Computed values

Formula & Symmetry & Method & Result \\
\hline
Sn$_{2}$CuMgSr & No. 119 & r²SCAN & elastic constant (C11) 88.0 GPa; elastic constant (C12) 30.2 GPa; elastic constant (C13) 30.7 GPa; elastic constant (C33) 102 GPa; elastic constant (C44) 29.0 GPa; elastic constant (C66) 24.3 GPa \\
Ti$_{5}$Zr & No. 15 & r²SCAN & elastic constant (C11) 188 GPa; elastic constant (C12) 56.9 GPa; elastic constant (C13) 85.6 GPa; elastic constant (C22) 170 GPa; elastic constant (C23) 55.6 GPa; elastic constant (C33) 174 GPa \\